Simulation summary

monoclinic LiLu2NbO6 (P21/c) / hybrid DFT (HSE06) / net magnetic moment μ: 0.0 μB/atom
GdNiPtZn3 (R3m) / r2SCAN+rVV10 / enthalpy of formation: -0.5 eV atom⁻¹
AgPd2Br5 (C2/c) / r2SCAN+rVV10 / theoretical density: 5.65 g/cm^3 / energy relative to competing phases: 49 meV/atom / cohesive energy (E_coh): 2.79 eV atom⁻¹
rhombohedral NH4I7 (R3m) / DFT (r2SCAN) / volume per atom: 53 Å³/atom
SiI2 (P-1) / rev-vdW-DF2 / net magnetic moment μ: 0.0 μB/atom
triclinic GeBrCl4 (P1) / r2SCAN+D4 / theoretical density: 2.65 g/cm^3
Mn2CrGe2N5 (P21) / r2SCAN+rVV10 / enthalpy of formation: -0.4 eV atom⁻¹
monoclinic SrCuBS3 (C2/m) / DFT (r2SCAN) / energy relative to competing phases: 56 meV/atom
monoclinic TlBiP2S6 (P21) / r2SCAN+rVV10 / enthalpy of formation: -0.4 eV atom⁻¹
monoclinic Cu2(OH)F3 (Pc) / r2SCANh / computed E_gap: 2.9 eV
orthorhombic ordered U2Zr0.5Ti0.5 (Pmmm) / DFT (r2SCAN) / maximum local moment m_max: 0.56 μB / saturation magnetisation μ_0M_s: 0.00 T / absolute DOS spin polarization at E_F: 0.0 % / FM stabilisation energy against the most favourable competing order: -5 meV per magnetic atom
tetragonal CuAlCr2Te4 (I-4) / r2SCAN+rVV10 / maximum local moment m_max: 3.73 μB / saturation magnetisation μ_0M_s: 0.41 T / absolute DOS spin polarization at E_F: 100 % / FM stabilisation energy against the most favourable competing order: 55.9 meV per magnetic atom
Ca2Rh3As (R-3m) / DFT (r2SCAN) / net magnetic moment μ: 0.0 μB/atom
orthorhombic Ca3As4 (Pbam) / DFT (r2SCAN) / net magnetic moment μ: 0.0 μB/atom
trigonal K3P7 (P31m) / DFT (r2SCAN) / computed E_gap: 1.6 eV
orthorhombic NaAuSb (Pnma) / DFT (r2SCAN) / theoretical density: 8.01 g/cm^3 / cohesive energy (E_coh): 2.76 eV atom⁻¹ / density of states at the Fermi energy: 0.44 per eV per atom